Formula, Method, Result, observed
"R-3 La4Ti3O12(10-14) on I41/amd TiO2(112), fit 2", r2SCAN+rVV10 with HSE06 band edges, valence-band offset (La₄Ti₃O₁₂ minus TiO₂) 0.254 eV; conduction-band offset (La₄Ti₃O₁₂ minus TiO₂) 1.16 eV, -
film of cubic CsPbBr₃(100) on rhombohedral Al₂O₃(0001), r2SCAN+rVV10 with HSE06 band edges, valence-band offset (CsPbBr₃ minus Al₂O₃) 2.91 eV; conduction-band offset (CsPbBr₃ minus Al₂O₃) -4.26 eV, -
film of tetragonal BaWO₄(001) on cubic Si(100), r2SCAN+rVV10 with HSE06 band edges, valence-band offset (BaWO₄ minus Si) -4.52 eV; conduction-band offset (BaWO₄ minus Si) 0.580 eV, -
"R-3 CaSnO3(10-14) on Fd-3m Si(100), fit 2", r2SCAN+rVV10 with HSE06 band edges, valence-band offset (CaSnO₃ minus Si) -3.81 eV; conduction-band offset (CaSnO₃ minus Si) -0.123 eV, -
Pbca HfO2(010) on Fd-3m Si(110), r2SCAN+rVV10 with HSE06 band edges, valence-band offset (HfO₂ minus Si) -4.31 eV; conduction-band offset (HfO₂ minus Si) 0.584 eV, "the interface of Si with HfO2: valence band offset 3.04 eV (Si's edge is the higher, high-k gate stack on Si), conduction band offset 1.48 eV (HfO2's edge is the higher, high-k gate stack on Si)"
film of cubic ZnGa₂O₄(100) on cubic GeTe(100), r2SCAN+rVV10 with HSE06 band edges, valence-band offset (ZnGa₂O₄ minus GeTe) -3.93 eV; conduction-band offset (ZnGa₂O₄ minus GeTe) 0.204 eV, -
film of orthorhombic Sr₃P₄(110) on orthorhombic AlInN₂(100) [wurtzite (11-20)], r2SCAN+rVV10 with HSE06 band edges, valence-band offset (Sr₃P₄ minus AlInN₂) 0.888 eV; conduction-band offset (Sr₃P₄ minus AlInN₂) -0.126 eV, -
"film of tetragonal CdZnTe₂(100) [zincblende (110)] on tetragonal CuGaS₂(110), coincidence cell 2", r2SCAN+rVV10 with HSE06 band edges, valence-band offset (CdZnTe₂ minus CuGaS₂) 0.384 eV; conduction-band offset (CdZnTe₂ minus CuGaS₂) -0.270 eV, -